When AuRb in Pm-3m, no. 221 (with the lattice vectors of CsAu) is calculated with DFT-PBE (remark: without LO-TO splitting), the top optical phonon is 44 cm-1. We ran r2SCAN+rVV10 on As$_2$In$_3$P in Imm2, no. 44 (remark: without LO-TO splitting) and found that its top optical phonon is 315 cm-1. We ran SevenNet-0 (machine-learned potential) on Al$_2$LuO$_6$Sc in P4/mmm, no. 123 (remark: without LO-TO splitting) and found that its top optical phonon is 880 cm-1. When AsB$_3$NP in P3m1, no. 156 is calculated with PET-OMat-S (machine-learned potential) (remark: without LO-TO splitting), the top optical phonon is 937 cm-1.